1. bare Si(001)-2×1 surface, reaction SiH3Cl(g) → SiH2Cl* + H* (dissociative adsorption) at the two atoms of one dimer (bare Si and bare Si), 2.36 nm² slab cell: r2SCAN+rVV10 ZPE(TS) − ZPE(adsorbed state) -0.02 eV, ZPE correction to the apparent activation barrier, measured from the separated reactants 0.01 eV, zero-point correction to E_ads before reaction 0.02 eV, ΔZPE of reaction (separated reactants → product) 0.04 eV